Task: estimate the ωB97M-V//r²SCAN+rVV10 result for H2 adsorbed on a full inhibitor layer of ethanol (bound by EtOH + OH* → C2H5O* + H2O; 5.4 per nm²) on a-Al₂O₃ with a surface OH coverage of 7.2 per nm² (1.11 nm² supercell) (remark: r2SCAN+rVV10 missed its lab check on layers' densities and losses; one patch of a glass that a learned potential made; the reference surface relaxed to a lower form; the slab has a lower form).
Answer: molecular E_ads, negative for exothermic adsorption -0.11 eV

Task: estimate the r²SCAN+rVV10 result for tricarbonyl(trimethylenemethane)ruthenium adsorbed on a full inhibitor layer of 1,2,4-triazole (bound by triazole → C2H3N3*; 3.8 per nm²) on Ru(0001) (clean surface) (1.57 nm² supercell) (remark: not checked against measurements; the adsorbed precursor has a lower state, perhaps behind a barrier).
Answer: molecular E_ads, negative for exothermic adsorption -0.73 eV

Task: estimate the HSE06-D3(BJ)//r²SCAN+rVV10 result for tricarbonyl(trimethylenemethane)ruthenium adsorbed on a full inhibitor layer of butanoic acid (bound by nPrCOOH + OH* → C4H7O2* + H2O; 0.7 per nm²) on amorphous SiO₂ with a methylated surface, used as a model of SiOCH, having 2.8 Si-CH₃ and 1.4 OH per square nanometer (1.45 nm² supercell) (remark: not checked against measurements; one patch of a glass that a learned potential made; the slab may have a lower form).
Answer: molecular E_ads, negative for exothermic adsorption -0.63 eV

Task: estimate the optB88-vdW//r²SCAN+rVV10 result for (cyclopentadienyl)tris(dimethylamido)hafnium adsorbed on a full inhibitor layer of trichloro(propyl)silane (bound by Si(nPr)Cl3 + H* → SiC3H7Cl2* + HCl; 2.5 per nm²), less one molecule per cell, on a-HfO₂ with a surface OH coverage of 6.7 per nm² (1.19 nm² supercell) (remark: not checked against measurements; one patch of a glass that a learned potential made).
Answer: molecular E_ads, negative for exothermic adsorption -1.41 eV

Task: estimate the rev-vdW-DF2//r²SCAN+rVV10 result for MoCl5 adsorbed on TiN(111) ending in a complete oxygen layer at the would-be nitrogen sites, with every third O atom bonded to H (0.93 nm² supercell) (remark: not checked against measurements; includes a rearrangement of the surface).
Answer: molecular E_ads, negative for exothermic adsorption -1.54 eV

Q: What does optB88-vdW//r²SCAN+rVV10 give for tetrakis(dimethylamido)hafnium adsorbed on a full inhibitor layer of p-toluidine (bound by toluidine → C7H8N* + ½ H2; 2.0 per nm²), less one molecule per cell, on W(110) (clean surface) (1.48 nm² supercell) (remark: not checked against measurements)?
A: The molecular E_ads, negative for exothermic adsorption is -0.86 eV.

Q: What does optB88-vdW//r²SCAN+rVV10 give for tetrakis(dimethylamido)hafnium adsorbed on a full inhibitor layer of 2,2,6,6-tetramethyl-3,5-heptanedione (enol) (bound by Hthd → C11H19O2* + ½ H2; 1.3 per nm²) on bare Cu(111) (1.48 nm² cell) (remark: not checked against measurements; the inhibitors move aside, over an unknown barrier)?
A: The molecular E_ads, negative for exothermic adsorption is -1.29 eV.

Task: estimate the HSE06-D3(BJ)//r²SCAN+rVV10 result for 2,2,6,6-tetramethyl-3,5-heptanedione (enol) adsorbed on amorphous Si₃N₄ with surface densities of 4.3 NH₂ and 4.3 NH per nm² (2.33 nm² supercell) (remark: not checked against measurements; one patch of a glass that a learned potential made; the slab has a lower form).
Answer: molecular E_ads, negative for exothermic adsorption -0.88 eV

Q: What does r²SCAN+rVV10 give for tricarbonyl(cycloheptatriene)molybdenum adsorbed on a full inhibitor layer of trimethoxy(propyl)silane (bound by Si(nPr)(OMe)3 → SiC5H13O2* + CH2O* + ½ H2; 2.0 per nm²), less one molecule per cell, on Mo(110) (clean surface) (1.54 nm² supercell) (remark: not checked against measurements; a structure isn't fully relaxed)?
A: The molecular E_ads, negative for exothermic adsorption is -2.50 eV.